DFT results

Formula	Space group	Method	Result	experiment
ZnBe3Te4	I-42m	r2SCAN+rVV10	density 5.25 g/cm³; energy above competing phases 9 meV/atom; cohesive energy 3.38 eV/atom	-
PdSe	P4_2/m	r²SCAN	density 7.68 g/cm³; energy above competing phases -23 meV/atom; cohesive energy 3.70 eV/atom; states at Fermi level 0.05 per eV per atom	density = 7.8 g/cm³